Q: What does WC give for sulfur replacing selenium (site 1 of 2) in monoclinic Hg₇Se₂Te₅ in Cm, No. 8 (site fraction 1/6)?
A: The computed E_gap (HOMO-LUMO) is 0.000 eV.

Task: estimate the DFT-PBEsol result for a neutral silicon vacancy (site 1 of 3) in monoclinic Ge₆Si₅Sn in P2, No. 3 (supercell size: 24 atoms).
Answer: computed E_gap (HOMO-LUMO) 0.000 eV

Q: What does DFT-PBEsol give for Cd3Hg2STe4 in R3m?
A: The computed E_gap (HOMO-LUMO) is 0.000 eV.

Task: estimate the DFT (LDA) result for phosphorus replacing silicon (site 4 of 5) in triclinic Ge₂Si₅Sn in P1, No. 1 (site fraction 1/30).
Answer: computed E_gap (HOMO-LUMO) 0.000 eV and computed largest energy gap near the Fermi level 0.203 eV

Task: estimate the DFT-PBEsol result for Te substituting for Ta in Ta2VO6 in P42/mnm (1 in 8) (remark: not the ground state).
Answer: computed E_gap (HOMO-LUMO) 0.000 eV

Q: What does DFT-PBEsol give for a neutral titanium vacancy (site 1 of 2) in triclinic strontium lead titanium oxide SrPbTi₂O₆ in P1̄, No. 2 (supercell size: 40 atoms)?
A: The computed E_gap (HOMO-LUMO) is 0.187 eV.

Q: What does DFT (r2SCAN) give for neutral titanium on the ruthenium site (site 2 of 3) in rhombohedral titanium ruthenium antimonide Ti₂Ru₃Sb₂ in R3m, No. 160 (supercell size: 28 atoms) (remark: doubtful: the moment doesn't fit the electron count, so bands are partly filled on this k-mesh)?
A: The computed E_gap (HOMO-LUMO) is 0.000 eV.

Task: estimate the HSEsol+SOC result for rhombohedral Ga₃PSb₂ in R3, No. 146.
Answer: computed E_gap (HOMO-LUMO) 0.029 eV

Task: estimate the hybrid DFT (HSE06) result for mercury replacing copper in cubic BC₄CuN₄ in P4̄3m, No. 215 (site fraction 1/4).
Answer: computed E_gap (HOMO-LUMO) 1.613 eV, total magnetic moment per cell 1 μ_B and maximum atom-resolved spin moment 0.499 μ_B

Q: What does DFT (LDA) give for Ga substituting for In (site 5 of 6) in In6PAs2Sb3 in P1 (1 in 12)?
A: The computed E_gap (HOMO-LUMO) is 0.000 eV.

Q: What does DFT (r2SCAN) give for a neutral native barium interstitial in tetragonal barium vanadium oxide Ba₃VO₅ in I4/mcm, No. 140 (supercell size: 36 atoms)?
A: The computed E_gap (HOMO-LUMO) is 0.169 eV.

Q: What does hybrid DFT (HSE06) give for lanthanum replacing barium (6-fold site) in trigonal barium cobalt oxide Ba₅Co₅O₁₄ in P3̄m1, No. 164 (site fraction 1/5)?
A: The computed E_gap (HOMO-LUMO) is 0.000 eV, the total magnetic moment per cell is 10 μ_B and the maximum atom-resolved spin moment is 3.023 μ_B.

Q: What does MS0 give for GeTe in P4/m?
A: The computed E_gap (HOMO-LUMO) is 0.000 eV.

Task: estimate the hybrid DFT (HSE06) result for orthorhombic CdPb₃SeTe₃ in Pmmm, No. 47.
Answer: computed E_gap (HOMO-LUMO) 0.129 eV

Task: estimate the hybrid DFT (HSE06) result for antimony replacing selenium (site 5 of 6) in triclinic P₂Rb₂Se₆Zn in P1̄, No. 2 (site fraction 1/24).
Answer: computed E_gap (HOMO-LUMO) 1.363 eV, total magnetic moment per cell 1 μ_B and maximum atom-resolved spin moment 0.331 μ_B

Q: What does hybrid DFT (HSE06) give for selenium replacing arsenic in trigonal calcium manganese arsenide CaMn₂As₂ in P3̄m1, No. 164 (site fraction 1/12)?
A: The computed E_gap (HOMO-LUMO) is 0.000 eV.